Simulation summary

Sc2Ru3Co (space group R-3m, rhombohedral), -1% uniaxial strain along [0001]
functional: DFT-PBEsol
average strain perpendicular to the loading direction: 0.274 %